Computed values

| Formula | System | Theory | Remark | EC − EF at the interface that the polarisation points away from [eV] | Electron SBH at the interface on the head side of the polarization vector [eV] | Φp (P pointing away from the interface) [eV] | p-type SBH (polarization into the interface) [eV] |
|---|---|---|---|---|---|---|---|
| short-circuited Ir/o-Hf0.5Zr0.5O2/Ir heterostructure (polar Pca2_1 phase, all layers (111)-oriented) | 6 cation planes thick, ordered alloy, fcc Ir strained to fit the film, abrupt single-domain model, polarization counted from cubic fluorite, with 1/2 O removed and 1/2 F added for each outermost cation at its top interface, polarized toward the top interface | LDA on r²SCAN+rVV10 geometries | the same calculation in HSE06 missed its lab check | 1.73 | 1.70 | 2.21 | 2.24 |
| a shorted capacitor of tetragonal (P4mm) PbZr0.5Ti0.5O3 (001) between Cu(001) electrodes | 16 cation planes thick, ending in (Zr,Ti)O2 below and PbO above, ordered alloy, fcc Cu strained to fit the film, single domain, polarized away from the top interface | RPBE on r²SCAN+rVV10 geometries | the same calculation in HSE06 missed its lab check; an interface reacted; a band edge may be pinned at the Fermi level | 0.86 | 0.22 | 1.63 | 2.27 |
| short-circuited Pd(111)/Hf0.5Zr0.5O2(001)/Pd(111) capacitor with a polar Pca2_1 film | monodomain ordered-alloy ferroelectric 8 cation layers thick, fcc Pd constrained to its in-plane lattice, abrupt interfaces, polarization with respect to Fm-3m fluorite | RPBE on r²SCAN+rVV10 geometries | the same calculation in HSE06 missed its lab check; the electrode is strained by up to 5.4% | 2.12 | 2.75 | 2.03 | 1.41 |
| short-circuited W(110)/HfO2(001)/W(110) capacitor with a polar Pca2_1 film | 8 cation planes thick, bcc W strained to fit the film, abrupt single-domain model, polarization counted from cubic fluorite, with 1/2 O removed for each outermost cation at its top interface, polarized toward the top interface | r²SCAN+rVV10 | the same calculation in HSE06 missed its lab check | 1.74 | 1.49 | 3.22 | 3.46 |